compound; case; functional; remark; ΔEB(In 3d) with respect to the pristine-film In average [eV]
In₂O₃ in the amorphous phase; "In atom (neighbours O at 2.08, 2.11, 2.11, 2.15 and 2.21 Å; nearest metal In at 3.12 Å; 2.4 Å from the defect) at interstitial H (charge +1; as a hydroxyl; nearest metals In at 2.4 Å, In at 2.4 Å, In at 2.8 Å, In at 2.9 Å and In at 3.3 Å)"; LAK ΔSCF on r2SCAN geometries; "not checked against measurements; a learned potential made the glass; without the cell's charged background, about 0.2 eV higher per unit of positive charge"; 0.09